First-principles data

Compound  Functional  Remark  Result
In<sub>0.6</sub>Zn<sub>0.4</sub>O<sub>1.3</sub> glass  r2SCAN+rVV10  a learned potential made the glass  mean Z*_In 3.21 e; mean Z*_O -2.13 e; mean Z*_Zn 2.12 e
amorphous Pb48Te52 oxide  r2SCAN+rVV10  a learned potential made the glass  mean Z*_O -2.22 e; mean Z*_Pb 3.09 e; mean Z*_Te 3.65 e
Ge<sub>35</sub>Se<sub>48</sub>Te<sub>17</sub> glass  r2SCAN+rVV10  a learned potential made the glass  mean Z*_Ge 2.34 e; mean Z*_Se -1.47 e; mean Z*_Te -0.65 e
Ge<sub>31</sub>S<sub>36</sub>Se<sub>33</sub> glass  r2SCAN+rVV10  a learned potential made the glass  mean Z*_Ge 2.43 e; mean Z*_S -1.32 e; mean Z*_Se -0.87 e
O<sub>0.6</sub>Sr<sub>0.2</sub>Ti<sub>0.2</sub> glass  r2SCAN+rVV10  a learned potential made the glass  mean Z*_O -2.21 e; mean Z*_Sr 2.58 e; mean Z*_Ti 4.04 e
B<sub>0.37</sub>Si<sub>0.37</sub>Al<sub>0.26</sub>O<sub>1.685</sub> glass  r2SCAN+rVV10  a learned potential made the glass  mean Z*_Al 2.68 e; mean Z*_B 2.19 e; mean Z*_O -1.60 e; mean Z*_Si 3.19 e
Nb<sub>0.51</sub>Ta<sub>0.49</sub>O<sub>2.5</sub> glass  r2SCAN+rVV10  a learned potential made the glass  mean Z*_Nb 6.24 e; mean Z*_O -2.51 e; mean Z*_Ta 6.30 e
Ti<sub>0.74</sub>Nb<sub>0.2</sub>Pb<sub>0.06</sub>O<sub>2.04</sub> glass  r2SCAN+rVV10  a learned potential made the glass  mean Z*_Nb 6.44 e; mean Z*_O -2.68 e; mean Z*_Pb 3.53 e; mean Z*_Ti 5.31 e
Hf<sub>0.58</sub>La<sub>0.23</sub>Si<sub>0.14</sub>Al<sub>0.05</sub>O<sub>1.86</sub> glass  r2SCAN+rVV10  a learned potential made the glass  mean Z*_Al 2.93 e; mean Z*_Hf 4.80 e; mean Z*_La 4.23 e; mean Z*_O -2.35 e; mean Z*_Si 3.36 e
SiAlO<sub>x</sub>N<sub>y</sub> glass (Si:Al = 62:38, O:N = 50:50)  r2SCAN+rVV10  a learned potential made the glass  mean Z*_Al 2.80 e; mean Z*_N -2.28 e; mean Z*_O -1.94 e; mean Z*_Si 3.21 e
Ge<sub>30</sub>Se<sub>34</sub>Te<sub>36</sub> glass  r2SCAN+rVV10  a learned potential made the glass  mean Z*_Ge 2.32 e; mean Z*_Se -1.59 e; mean Z*_Te -0.39 e
amorphous Ti91Bi9 oxide  r2SCAN+rVV10  a learned potential made the glass  mean Z*_Bi 4.81 e; mean Z*_O -2.70 e; mean Z*_Ti 5.35 e